| Crystal | Case | Functional | Remark | E_sol (ref. bulk Ru) [eV] | Formation energy with μ_Ru set to the energy of an isolated Ru atom [eV] |
|---|---|---|---|---|---|
| Ru interstitial in a-SiBCN with 8% H | charge +1, Fermi level at mid-gap, mean over cells' lowest sites | r2SCAN+rVV10 on r2SCAN geometries | not checked against measurements; the glass is a bond-switching model; the guest binds to a flaw of the glass in some cells; charge or spin leaves the guest in some cells; the glass settled further in some cells | 1.44 | -5.23 |